Computed values

Compound & Space group & Method & C_abs/V of a small sphere in water (400–700 nm) [μm²/μm³] & C_abs/V of a small sphere in water (700–1350 nm) [μm²/μm³] \\
\hline
LaPdAuSn2 & I-4m2 & r2SCAN & 19 & 7.6 \\
Mg & I4/mmm & r2SCAN & 4.2 & 0.80 \\
VMn2CoIr2Ga2 & P-4m2 & r2SCAN & 9.7 & 5.5 \\
Zr3Ta4 & I4/mmm & r2SCAN & 18 & 4.0 \\
Sc4MgZnAl2 & R-3m & r2SCAN & 17 & 3.8 \\
Sr2InGa7 & P-4m2 & r2SCAN & 10 & 4.6 \\
V2C & P-3m1 & r2SCAN & 11 & 4.1 \\
Ca3AuZn & C2/m & r2SCAN & 54 & 5.0 \\
NbPt12Ga3 & P4/mmm & r2SCAN & 8.4 & 2.6 \\
Zr2CuZn6 & P-3m1 & r2SCAN & 19 & 5.1 \\
MgAu2Zn & P63/mmc & r2SCAN & 22 & 3.1 \\
Y2Ga6Al & P-3m1 & r2SCAN & 9.9 & 3.3 \\
Y2VRu3 & P63/mmc & r2SCAN & 11 & 3.2 \\
Ti4AuC2P & P-6m2 & r2SCAN & 14 & 6.1 \\
Y3Ir2PtIn3 & P-62m & r2SCAN & 16 & 5.9 \\
ScZrPdZn & P4mm & r2SCAN & 21 & 5.4 \\
La2Ni2SbAs & P-6m2 & r2SCAN & 17 & 5.8 \\
La2HfPt4Ge3 & P-4m2 & r2SCAN & 14 & 8.4 \\
InGaSn & I4mm & r2SCAN & 3.3 & 0.98 \\
Sc4Pd2ZnIn & R-3m & r2SCAN & 21 & 13 \\
CuGePSe & R3m & r2SCAN & 7.0 & 5.1 \\
NbFe4Ni & F-43m & r2SCAN & 13 & 3.4 \\
ErRe2 & P63/mmc & r2SCAN & 13 & 3.3 \\
Ca3Au2Sn2 & C2/m & r2SCAN & 20 & 8.2 \\